Simulation summary

At the RPBE + transition-state theory with a kT/h prefactor level, an O vacancy near the SiO2 interface on the polar faces of 4H-SiC (model 4) (5.1 Å into the amorphous SiO2 from interface 1, the Si face, (0001), of 4H-SiC against SiO2, total charge 0, reaction: Si-Si + a free H atom → Si• + H-Si, or a bridge of H) (remark: one path at one site in one model; may include a change elsewhere in the stack; not checked against measurements) shows a log10(k_reverse [s⁻¹]) at 125 °C, incl. ZPE of -13.1 and a log10(k_reverse [s⁻¹]) at 400 °C, incl. ZPE of -2.2. At the HISS + transition-state theory with a kT/h prefactor level, V_O near the HfO2/Si(001) interface (2.7 Å into the amorphous HfO2 from interface 1, the upper (001) face of Si against HfO2, total charge +2, reaction: H in the O vacancy + H on a nearby anion → the vacancy + H2) (remark: one path at one site in one model; the vacancy has moved by the end; not checked against measurements) shows a log10(k_reverse [s⁻¹]) at 125 °C, incl. ZPE of -8.7 and a log10(k_reverse [s⁻¹]) at 400 °C, incl. ZPE of 0.4. At the HISS + transition-state theory with a kT/h prefactor level, a Ge dangling bond backed by two Si and one Ge near the interface of SiO2 on relaxed Si0.25Ge0.75(001) (1.4 Å into the Si0.25Ge0.75 from interface 1, total charge +1, reaction: Ge-H → bare Ge + H in a nearby bond) (remark: one path at one site in one model; the same calculation in HSE06 missed its lab check) shows a log10(k_reverse [s⁻¹]) at 125 °C, incl. ZPE of 4.6 and a log10(k_reverse [s⁻¹]) at 400 °C, incl. ZPE of 8.2. At the HISS + transition-state theory with a kT/h prefactor level, an O vacancy near the interface of orthorhombic Hf0.5Zr0.5O2(100) on amorphous SiO2 (1.8 Å into the amorphous SiO2 from interface 1, total charge 0, reaction: Si-Si + HF → Si-F + H-Si) (remark: one path at one site in one model; an end point may not be fully relaxed; may include a change elsewhere in the stack; the path dips below its end; the products have a lower arrangement; not checked against measurements) shows a log10(k_reverse [s⁻¹]) at 125 °C, incl. ZPE of -11.9 and a log10(k_reverse [s⁻¹]) at 400 °C, incl. ZPE of -1.5. At the r2SCAN+rVV10 + transition-state theory with a kT/h prefactor level, a regular germanium-germanium bond close to the Ge(001)/nitrided GeO2 interface (1.1 Å into the Ge from interface 2, total charge 0, reaction: among the atoms of Ge-Ge + NH3, a step that breaks Ge-N, Ge-Ge and N-H and forms Ge-H, Ge-H, Ge-O and Ge-N) (remark: one path at one site in one model; a more direct path may be much lower; an end point may not be fully relaxed; more than one step, with one saddle converged; not checked against measurements) shows a log10(k_reverse [s⁻¹]) at 125 °C, incl. ZPE of 2.0 and a log10(k_reverse [s⁻¹]) at 400 °C, incl. ZPE of 6.7. According to r2SCAN + transition-state theory with a kT/h prefactor, an O vacancy near the interface of amorphous HfO2 on amorphous SiO2 (model 2) (2.6 Å into the amorphous HfO2 from interface 1, total charge 0, reaction: the O vacancy + H2 → 2 H on its cations) (remark: one path at one site in one model; the products have a lower arrangement; not checked against measurements) has a log10(k_reverse [s⁻¹]) at 125 °C, incl. ZPE of -18.0 and a log10(k_reverse [s⁻¹]) at 400 °C, incl. ZPE of -5.1. According to r2SCAN + transition-state theory with a kT/h prefactor, an O vacancy near the interface of Al2SiO5 on GaN(0001) (0.8 Å into the amorphous Al2SiO5 from interface 1, the Ga face, (0001), of GaN against Al2SiO5, total charge 0, reaction: the O vacancy + H2 → 2 H on its cations) (remark: one path at one site in one model; not checked against measurements) has a log10(k_reverse [s⁻¹]) at 125 °C, incl. ZPE of -1.3 and a log10(k_reverse [s⁻¹]) at 400 °C, incl. ZPE of 4.7. According to RPBE + transition-state theory with a kT/h prefactor, an intact Al–O bond close to the Al2O3/Si(001) interface (1.8 Å into the amorphous Al2O3 from interface 1, the upper (001) face of Si against Al2O3, total charge 0, reaction: Al-O + H2O → Al-OH + H-O) (remark: one path at one site in one model; an end point may not be fully relaxed; more than one step, with one saddle converged; not checked against measurements) has a log10(k_reverse [s⁻¹]) at 125 °C, incl. ZPE of 2.6 and a log10(k_reverse [s⁻¹]) at 400 °C, incl. ZPE of 7.0.